DFT results

Formula	Space group	System	Functional	Result
LiH2OCl	Pmma, orthorhombic	P_O center, 1 in 8	DFT (r2SCAN)	substitution energy 5.60 eV
Zr2CoNi	P21/m, monoclinic	-	PET-OMat-S (machine-learned potential)	cell volume per atom 16.5 Å^3/atom